DFT results

Compound; Space group; Case; Functional; Remark; Semilocal electron affinity [eV]; Semilocal ionisation energy [eV]
Ga2SnTe; I-42d; (110) surface; r2SCAN+rVV10; -; 4.02; 4.57
BiHgO3(0001) slab; No. 146; -; r2SCAN+rVV10; about 0.9 eV less on a face of like energy; 4.99; 6.02
LiO6ScSi2 clinopyroxene(1 1 0) slab; No. 15; -; r2SCAN+rVV10; -; 2.26; 7.92
AuBa2InO4(1 1 0) slab; No. 123; -; r2SCAN+rVV10; -; 2.99; 4.95
AgGaMgTe3(0 1 0) slab; No. 8; -; r2SCAN+rVV10; -; 4.26; 4.92
BaCdO6Se2(4 1 0) slab; No. 62; -; DFT (r2SCAN); about 0.6 eV less on a face of like energy; 2.95; 6.66
cubic PbHfO3; Pm-3m; (100) surface; r2SCAN+rVV10; "from the mean of two faces 1.1 eV apart; a learned potential puts a cut that couldn't be used 0.21 J/m² lower; the crystal distorts in a learned potential"; 2.68; 5.55
Ag2BeSiTe4; I-4; (102) surface; r2SCAN+rVV10; -; 4.08; 5.33
silicon diselenide(1 1 0) slab; No. 122; -; r2SCAN+rVV10; -; 4.00; 6.74
strontium azide(0 1 1) slab; No. 70; -; r2SCAN+rVV10; -; 2.61; 6.71
CaI6Sn2(0001) slab; No. 166; -; r2SCAN+rVV10; -; 3.68; 5.87
INaO6Sr2(1 1 1) slab; No. 14; -; r2SCAN+rVV10; a learned potential puts a cut that couldn't be used 0.13 J/m² lower; 3.00; 6.71
BiO6Sm3(0001) slab; No. 148; -; r2SCAN+rVV10; 4f levels left out; 0.66; 3.74
calcium metagermanate(1 0 -1) slab; No. 15; -; DFT (r2SCAN); -; 3.80; 7.78
Sn2O3; R-3; (0001) surface; r2SCAN+rVV10; -; 2.68; 5.37
Hg2NiTeO6; R-3; (0001) surface; r2SCAN+U+rVV10; about 1.0 eV more on a face of like energy; 5.36; 6.21